{"formula": "AlTa2CS2", "sg": "P63/mmc, hexagonal", "xc": "r2SCAN+rVV10", "magnetization M [μB/atom]": 0.00}
{"formula": "Sn7Ge15IrO44(AsO4)", "sg": "P1", "xc": "r2SCANh", "magnetization M [μB/atom]": 0.00}
{"formula": "AgAl2O4", "sg": "P2/m", "xc": "r2SCAN", "magnetization M [μB/atom]": 0.00}
{"formula": "Na4CaSc(PO4)3", "sg": "R3c", "xc": "r2SCAN", "magnetization M [μB/atom]": 0.00}
{"formula": "Bi4Sb3Br21", "sg": "R-3, rhombohedral", "xc": "r2SCAN+rVV10", "magnetization M [μB/atom]": 0.00}
{"formula": "Ti3Al2N2", "sg": "R-3m, rhombohedral", "xc": "r2SCAN+rVV10", "magnetization M [μB/atom]": 0.00}
{"formula": "Ca15Pd(O2)16", "sg": "I4/mmm", "xc": "r2SCAN", "magnetization M [μB/atom]": 0.00}
{"formula": "CoGeAs", "sg": "P21/c, monoclinic", "xc": "r2SCAN", "remark": "the magnetic order is undecided", "magnetization M [μB/atom]": 0.00}
{"formula": "Cu11MnSiO4(PO4)3", "sg": "Pm, monoclinic", "xc": "r2SCAN", "magnetization M [μB/atom]": 0.00}
{"formula": "ZrBS", "sg": "Cmcm, orthorhombic", "xc": "r2SCAN+rVV10", "magnetization M [μB/atom]": 0.00}
{"formula": "silicon(IV) oxide", "sg": "R-3c, rhombohedral", "xc": "r2SCAN", "magnetization M [μB/atom]": 0.00}
{"formula": "CaGe2", "sg": "P63mc", "xc": "r2SCAN", "magnetization M [μB/atom]": 0.00}